Simulation summary

| compound | case | method | remark | trap level Et(+2/0) referenced to EV of orthorhombic Hf0.5Zr0.5O2 [eV] |
|---|---|---|---|---|
| O vacancy near the interface of orthorhombic Hf0.5Zr0.5O2(100) on amorphous SiO2 | interface 2, depth 5.8 Å into a-SiO2, 2 silicon neighbors | HISS | one site in one model; the same calculation in HSE06 missed its lab check | 1.65 |